HgHo6S4 (Cmcm); r2SCAN+rVV10 (remark: 4f moments left out); net magnetic moment μ 0.00 Bohr magnetons per atom
P (P-3m1); r2SCAN+D4; net magnetic moment μ 0.00 Bohr magnetons per atom
Lu4Ba3O9 (R3); r2SCAN0; net magnetic moment μ 0.00 Bohr magnetons per atom
SnCu2Th2 (Cmmm); DFT-r2SCAN; net magnetic moment μ 0.00 Bohr magnetons per atom
ZnNi5Fe4 (P4/mmm); DFT-r2SCAN (remark: the magnetic order is undecided); net magnetic moment μ 1.44 Bohr magnetons per atom
GeAs2Te4 (R-3m); DFT-r2SCAN; net magnetic moment μ 0.00 Bohr magnetons per atom
Sn3SrS4 (R3m); DFT-r2SCAN; net magnetic moment μ 0.00 Bohr magnetons per atom
Ga2Co3Fe3B (P-62m); DFT-r2SCAN; net magnetic moment μ 1.37 Bohr magnetons per atom
Au4CaGe2 (Cmmm); DFT-r2SCAN; net magnetic moment μ 0.00 Bohr magnetons per atom
BaBiO4B (Pnma); r2SCAN+rVV10; net magnetic moment μ 0.00 Bohr magnetons per atom
GaNaK2P2 (Ibam); DFT-HSE06; net magnetic moment μ 0.00 Bohr magnetons per atom
Ni12Dy2As7 (P-6); DFT-r2SCAN (remark: 4f moments left out); net magnetic moment μ 0.00 Bohr magnetons per atom